Simulation summary

Within GFN1-xTB (tight binding), substitutional Co on the Si site (site 2 of 2) in Si4Ge3C [R3m] (biaxial ε_∥ = +3% on (111), doping level 1/16) is found to have a density of states within about 0.4 eV of the Fermi level of 0.360 states/eV per atom.
Within LAK, TaC [P3m1] is found to have a density of states within about 0.4 eV of the Fermi level of 0.379 states/eV per atom.